CrCa3N3 [Cmcm], (001)-oriented surface, t_film = 12.5 Å
functional: hybrid DFT (HSE06)
remark: doubtful
magnetic moment: 0.14 μB/atom

CrGeO4 [I41md], (110) surface, 8.8 Å film
functional: DFT (LDA)
magnetic moment: 0.33 μB/atom

ErH3O3 [P63/m]
functional: TASK
remark: not the ground state
magnetic moment: 0.43 μB/atom

Ni3Pd [C2/m], (010)-oriented surface, t_film = 5.2 Å
functional: DFT-PBEsol
magnetic moment: 0.64 μB/atom

Ni2PdPtFe6 [P4mm]
functional: hybrid DFT (HSE06)
magnetic moment: 2.12 μB/atom

NiCo5Rh2 [R3m]
functional: DFT-PBEsol
magnetic moment: 1.27 μB/atom

Mn3Ge [Pm-3m], (311)-oriented surface, t_film = 4.3 Å
functional: DFT (r2SCAN)
remark: doubtful: this method may have relaxed the cell to another structure than the given one
magnetic moment: 2.90 μB/atom

CuFeO3 [R-3]
functional: MS-PBEl
remark: not the ground state
magnetic moment: 0.60 μB/atom